First-principles data

* amorphous phase of La₂Si₂O₇, reaction La-O + CH3OH → La-OCH3 + H-O of one molecule with one La-O bond, at one 2.16 Å bond picked for a low transition state and for a low product, with the attacked La bonded to 6 O, and the leaving O to 3 La at angles of 127° and 138° to the bond, before the molecule comes: r2SCAN+rVV10 (remark: a learned potential made the glass) Bader atomic charge Q of the attacked lanthanum centre 2.17 e, net atomic charge of the leaving O from Bader analysis -1.31 e